According to DFT-r2SCAN, amorphous zinc germanium tungsten oxide (Ge/(Zn+Ge+W) = 0.28, W/(Zn+Ge+W) = 0.2) (remark: a learned potential made the glass) has a dielectric constant κ (static) of 11.1.

According to DFT-r2SCAN, a-Si0.441N0.559:H (32 at.% H, density 2.522 g/cm³) (remark: a learned potential made the glass) has a dielectric constant κ (static) of 7.40.

According to DFT-r2SCAN, amorphous Hf78Al22 oxynitride with 50% N (remark: a learned potential made the glass) has a dielectric constant κ (static) of 24.1.

According to DFT-r2SCAN, a-La₂O₃-TeO₂ (molar ratio 9.3:90.7) (remark: a learned potential made the glass) has a dielectric constant κ (static) of 22.1.

According to DFT-r2SCAN, amorphous silicon boron oxide (Si0.86B0.14O1.93) (remark: a learned potential made the glass) has a dielectric constant κ (static) of 3.67.

According to DFT-r2SCAN, amorphous zirconium hafnium lanthanum titanium oxide (Hf/(Zr+Hf+La+Ti) = 0.27, La/(Zr+Hf+La+Ti) = 0.23, Ti/(Zr+Hf+La+Ti) = 0.22) (remark: a learned potential made the glass) has a dielectric constant κ (static) of 23.0.

At the DFT-r2SCAN level, a-Ge-Se-Si (39 at.% Se and 11 at.% Si, balance Ge) (remark: a learned potential made the glass) shows a dielectric constant κ (static) of 16.0.

According to DFT-r2SCAN, a-SiAlCaON (21.3 at.% Si, 15.4 at.% Al, 6 at.% Ca, 28.7 at.% O and 28.7 at.% N) (remark: a learned potential made the glass) has a dielectric constant κ (static) of 8.82.